Computed values

Within GGA-PBE, CoMnS in P4̄3m (remark: doubtful: it includes the strain energy of another functional's geometry) is found to have an energy difference ΔE with respect to the F4̄3m ordered configuration of 148.4 meV atom⁻¹.

AuGaScY in P4₂/mmc was studied in GGA-PBEsol (remark: doubtful), where its energy difference ΔE with respect to the F4̄3m ordered configuration equals -3.334 meV atom⁻¹.

Within SevenNet-0 (machine-learned potential), PtSiZr in P4₂/mmc is found to have an energy difference ΔE with respect to the F4̄3m ordered configuration of 218.2 meV atom⁻¹.

CdPbPt in P4̄3m was studied in SCAN (remark: doubtful), where its energy difference ΔE with respect to the F4̄3m ordered configuration equals 41.16 meV atom⁻¹.

Within GGA-PBEsol, CsF₆NaRbSc in P4/nmm is found to have an energy difference ΔE with respect to the F4̄3m ordered configuration of -2.228 meV atom⁻¹.

AsBaNiO₆Sr in P4/nmm was studied in GGA-PBE (remark: doubtful: it includes the strain energy of another functional's geometry), where its energy difference ΔE with respect to the F4̄3m ordered configuration equals -9.264 meV atom⁻¹.

SrPbTiSnO6 in P4/nmm was studied in HSEsol (remark: doubtful: it includes the strain energy of another functional's geometry), where its energy difference ΔE with respect to the F4̄3m ordered configuration equals 11.01 meV atom⁻¹.

Within PBE+D3(BJ), AsBaCaLuO₆ in P4₂/mmc (remark: doubtful: it includes the strain energy of another functional's geometry) is found to have an energy difference ΔE with respect to the F4̄3m ordered configuration of -6.579 meV atom⁻¹.